Crystal & Space group & Method & Bulk modulus [GPa] & expt. \\
\hline
ordered ZnS₀.₂₅Te₀.₇₅ & I4̄2m, no. 121 & DFT-PBEsol & 57 & - \\
BaSrY₂O₅ & Cm, no. 8 & DFT (r2SCAN) & 111 & - \\
ScBiSb₂Se₆ & Cm, no. 8 & DFT (LDA) & 41 & - \\
InGaAl₂B₂Sb₆ & P1, no. 1 & SevenNet-0 (machine-learned potential) & 53 & - \\
Sc₈Si₄Te₃Se & R3̄m, no. 166 & PET-OMat-S (machine-learned potential) & 68 & - \\
CuAgHPS4 & P1 & PET-OMat-S (machine-learned potential) & 31 & - \\
HfGeO₄ & I4₁/amd, no. 141 & DFT-PBEsol & 217 & HfGeO4 (I41/a): bulk modulus = 242 GPa \\
Hf₂PtPb & P4/mmm, no. 123 & DFT-PBEsol & 143 & - \\
ZnSe & P4/nmm, no. 129 & rVV10 & 28 & ZnSe (F-43m): bulk modulus = 64.57 GPa \\
Mg₂Cd₂TeS₃ & Cm, no. 8 & SOGGA & 53 & - \\
MoBiF₆ & R3̄, no. 148 & DFT-PBEsol & 9 & - \\
Ti₃IrCo₂ & P3̄m1, no. 164 & SevenNet-0 (machine-learned potential) & 170 & - \\